[r2SCAN] lanthanum- and cerium-doped Pca2_1 HfO2 with the two dopants on 6.25% and 3.12% of the cation sites respectively and 1.56% of the O sites vacant for charge compensation, cell relaxed to zero stress, single Hf29La2CeO63 SQS, all units switched together via the tetragonal structure (remark: the same calculation in r2SCAN+rVV10 missed its lab check; the tetragonal structure is distorted; real films switch at far lower fields): theoretical intrinsic coercivity from the steepest slope of the polarization-reversal path, forward = 22.6 MV/cm, backward-switching intrinsic E_c, from the steepest gradient of the energy–polarization path = 10.2 MV/cm
[r2SCAN] silicon carbide (F-43m), substitutional S solute on the C site at a coherent (111) twin boundary, ortho-twin, in the 0 charge state (remark: the charge may not stay on the guest): Q_Bader(S), site nearest the fault plane = -1.65 e, nearest-neighbour distance of S at the site closest to the fault plane = 2.195 Å, QTAIM charge of S at a site remote from the fault = -1.68 e, shortest bond length of S in the bulk-like region away from the fault = 2.189 Å, defect relaxation volume away from the fault, in the bulk-like region = 9.2 Å3
[ωB97M-V//ωB97X-D3(BJ)] IrOF2 → IrOF + F (gas phase) (remark: not checked against measurements): D_0 = 3.27 eV
[optB88-vdW//r2SCAN+rVV10] amorphous Ta2O5 with 4.7 OH per nm², carrying the product of O-H* + Ru(EtCp)2 → O-Ru(EtCp)* + EtCpH, reaction Ru(EtCp)* + H2 → RuH* + EtCpH, 1.27 nm² cell (remark: not checked against measurements; a structure isn't fully relaxed; one patch of a glass that a learned potential made; other bonds change too; the slab has a lower form): reaction energy between isolated reactants and isolated products = 4.16 eV, desorption energy of the gaseous by-product = 3.85 eV
[B2GP-PLYP-D3(BJ)//ωB97X-D3(BJ)] gas-phase dissociative ionization e⁻ + Hf(iPr)Cl3 → Hf(iPr)Cl2⁺ (rearranged) + Cl + 2 e⁻ (remark: not checked against measurements): thermochemical threshold E_th(0 K) = 12.03 eV
[transition-state theory on optB88-vdW//r2SCAN+rVV10] amorphous HfO2 with 6.7 OH per 100 Å² of surface, reaction O-H* + Hf(NMe2)4 → O-Hf(NMe2)3* + HNMe2 (Hf(NMe2)4 = tetrakis(dimethylamido)hafnium) at a full inhibitor layer of (dimethylamino)trimethylsilane (bound by SiMe3(NMe2) + H* → SiC3H9* + C2H7N; 2.5 per nm²), less one molecule per cell,, cell footprint 1.19 nm², gas pressure set to 10 Pa (remark: not checked against measurements; from a constrained structure, not a true saddle; one patch of a glass that a learned potential made; with estimated vibrations): Arrhenius E_a of the reaction from the adsorbed state at 250 °C = 0.22 eV, log10(k/s⁻¹) from the adsorbed state at 250 °C = 7.8, log10 of the rate constant of the reverse reaction in s⁻¹ at 250 °C = 11.9, lg of the reactive collision probability at the surface at 250 °C = -0.1
[LAK on r2SCAN geometries] a-InGaZnO4 (cooling rate 270 K/ps), Ga atom (bonded to 4 O; 3.92 Å from the defect) at an O vacancy (charge 0; the missing O was bonded to 2 In and 1 Ga; nearest metals Ga at 1.1 Å, In at 2.0 Å, In at 3.0 Å, Zn at 3.2 Å and In at 3.6 Å) (remark: such values missed their lab check; a learned potential made the glass; includes a lasting rearrangement of the glass; the sign means little, as η is near 1): ⁷¹Ga quadrupolar coupling constant C_Q = 17.7 MHz
[ωB97M-V/SMD//B3LYP-D4] aqueous cleavage of the In-O bond of In(OH)2(H2O)-OSn(OH)3 (a cluster model of an oxide of In, Ga, Zn or Sn, such as IGZO or ITO) by H2O2 (keeping its O-O bond), with 3 extra explicit water molecules and 1 M etchant, route where the new group first attaches to the metal (remark: this method missed its lab check; the change with temperature is unreliable; the metal has fewer neighbors than in many solids, so may react far more easily than its film; the metal may hold too few waters; ωB97M-V's barriers on metals are below measured ones; forms with a further bridge, which can be much lower, were left out): ΔG‡ at 80 °C (maximum rise in G from the reactants or any prior minimum) = 42.9 kJ/mol, log10(k_Eyring/s⁻¹) per bond at 80 °C with 1 mol/L etchant = 6.5